Within r2SCAN on HSE06 geometries, C on a lattice site neighboring S on a lattice site in silicon (charge +1, spin 1/2, about C3v symmetry, nucleus: Si with 4 Si at 2.35 to 2.36 Å, 4.01 Å from the atom with the most spin, mean of 3 alike) (remark: sensitive to the k-mesh; the isotropic part lacks core polarization) is found to have an isotropic ²⁹Si hyperfine coupling a of 4.52 MHz and an axial ²⁹Si hyperfine coupling b (A∥ = a + 2b) of -0.53 MHz.